| formula | symmetry | case | functional | theoretical energy gap [eV] |
|---|---|---|---|---|
| CdO₄SnZn₂ | P2/m | lattice fixed to that of MgSnZn₂O₄ | MS-B86bl | 0.18 |
| Ga₃In₅P₈ | C2/m | - | DFT (PBEsol) | 0.00 |